* SiO2 on Si(001) (model 3), Si atom (bonded to 3 Si at 2.30 to 2.42 Å; 2.5 Å from the defect's centre; 2.3 Å into the Si from the interface) at a Si vacancy with added 2 H (charge -1; spin moment 1 μB; 3.4 Å into the Si from the interface) in a stack: PBEsol ΔSCF on HSE06 geometries (remark: atoms' shifts narrowly missed their lab check; one small model of the interface; the frozen core made Si's shifts 12% too large in test molecules) initial-state part of the Si 2p shift (relative to the mean line inside the Si without the defect) -0.71 eV, final-state (screening) part of the Si 2p shift (relative to the mean line inside the Si without the defect) -0.25 eV
* NH2 on Ru(0001) with 9.8 preadsorbed CO per nm², lateral cell area: 1.02 nm²: rev-vdW-DF2 shortest bond from adsorbate N to surface Ru 2.08 Å, N-H bond length within the adsorbate 1.03 Å
* zinc-blende BN, Si–Si defect pair (Si_B–Si_B), most stable configuration of each charge state: HSE06 (remark: not checked against measurements) transition level above the valence band top at a hydrostatic volume change of -1.5% (+1/0) 4.407 eV, transition level above the valence band top at a hydrostatic volume change of +1.5% (+1/0) 4.358 eV, transition level above the valence band top at -2% biaxial strain in the (001) plane in the most favourable orientation (+1/0) 4.298 eV, transition level above the valence band top at +2% biaxial strain in the (001) plane in the most favourable orientation (+1/0) 4.134 eV, transition level above the valence band top at -1% strain under uniaxial stress along [110] in the most favourable orientation (+1/0) 4.325 eV, transition level above the valence band top at +1% strain under uniaxial stress along [110] in the most favourable orientation (+1/0) 4.319 eV
* AlN (aluminum nitride), Os dopant on an Al site (Os_Al), charge 0, spin 1/2, about Cs symmetry, nucleus: Al with 4 N at 1.85 to 1.89 Å, 3.26 Å from the atom with the most spin, mean of 2 alike: r²SCAN on HSE06 geometries (remark: the isotropic part lacks core polarization) isotropic ²⁷Al hyperfine coupling a 32.2 MHz, axial ²⁷Al hyperfine coupling b (A∥ = a + 2b) 2.24 MHz
* tetragonal HfO4Si (I4_1/amd), B–B defect pair (B_Si–B_Si), charge -1, spin 1/2, about C1 symmetry, nucleus: Hf with 8 O at 2.08 to 2.37 Å, 2.32 Å from the atom with the most spin: r²SCAN on HSE06 geometries (remark: this charge is never the stable one; the isotropic part lacks core polarization) isotropic ¹⁷⁷Hf hyperfine coupling a -11.6 MHz, axial ¹⁷⁷Hf hyperfine coupling b (A∥ = a + 2b) -0.52 MHz
* β-N4Si3 (P6_3/m), C–vacancy defect pair (C_Si–v_N), N site with 3 Si ligands, mean bond length 1.73 Å, net spin moment 0 μB when the charge is +1 and 1 μB when it is 0: HSE06 + one-dimensional multiphonon theory (remark: such values missed their lab check badly, and real capture can be far faster) direct multiphonon capture cross-section at 300 K (hole capture at charge 0) 1.5e-20 cm², direct multiphonon capture cross-section at 150 K (hole capture at charge 0) 1.3e-20 cm², direct multiphonon capture cross-section at 450 K (hole capture at charge 0) 3e-20 cm², direct multiphonon capture coefficient at 300 K (hole capture at charge 0) 1.8e-13 cm³/s, activation energy of the capture cross-section near 300 K (hole capture at charge 0) 0.03 eV
* zinc diffusion along the Σ5 (210)[001] symmetric tilt grain boundary in fcc iridium: RPBE (remark: the same calculation in r2SCAN missed its lab check) migration barrier of the pair of substitutional Zn and a vacancy on Ir sites (along [001]) 1.53 eV, migration barrier of the pair of substitutional Zn and a vacancy on Ir sites (along [1-20]) 1.77 eV, migration barrier of the Zn interstitial or interstitialcy (along [001]) 1.44 eV, migration barrier of the Zn interstitial or interstitialcy (along [1-20]) 2.06 eV
* the product complex of the gas-phase ligand exchange MoF5 + BCl3 → MoClF4 + BCl2F, doublet: ωB97M-V//ωB97X-D3(BJ) (remark: not checked against measurements) enthalpy at 298 K relative to the separated reactants -70.8 kJ/mol
* cubic ZrC (zirconium carbide) (Fm-3m), Si dopant on a Zr site (Si_Zr): optB86b-vdW on r²SCAN geometries (remark: not checked against measurements) solution energy (against bulk Si and bulk Zr) 5.58 eV
* gaseous Si(tBu)F2, name: (tert-butyl)difluorosilicon: binary-encounter-Bethe (BEB) theory on G0W0 levels//ωB97X-D3(BJ) (remark: not checked against measurements) electron-impact ionization rate coefficient (Maxwellian electrons, kT = 2 eV) 2.7e-16 m³/s, electron-impact ionization rate coefficient (Maxwellian electrons, kT = 3 eV) 2.4e-15 m³/s, electron-impact ionization rate coefficient (Maxwellian electrons, kT = 5 eV) 1.7e-14 m³/s, electron-impact ionization rate coefficient (Maxwellian electrons, kT = 10 eV) 9.9e-14 m³/s
* Ge(110), with one H on each top Ge atom, etch step (*Ge)(*GeH)GeCl2 → the surface without it + GeCl2(g) (GeCl2 leaving; once the site has reacted with 1 HCl), 1.36 nm² cell: HSE06-D3(BJ)//r²SCAN+rVV10 with a ωB97M-V cluster correction (remark: r2SCAN+rVV10 missed its lab check on barriers) activation barrier 1.28 eV, reverse barrier (from the adsorbed products) 0.92 eV
* ZnSe (zinc selenide), Cr dopant on a Zn site (Cr_Zn), N↑ − N↓ equivalent to 3 μB at q = +1 and 4 μB at q = 0: DD-r²SCAN (remark: such values missed their lab check) relaxation energy (charge +1, from the geometry of charge 0) 0.34 eV, Huang Rhys factor (charge +1, from the geometry of charge 0) 21, effective phonon energy (charge +1, along the +1/0 configuration coordinate) 15 meV, relaxation energy (charge 0, from the geometry of charge +1) 0.36 eV, Huang Rhys factor (charge 0, from the geometry of charge +1) 21, effective phonon energy (charge 0, along the +1/0 configuration coordinate) 15 meV